Calculated properties

GeScGaTe4 (I-4m2) was studied in PET-MAD-S 1.6 (machine-learned potential), where its min. optical phonon freq. at Γ (imag. as negative) equals -80.64 cm^-1.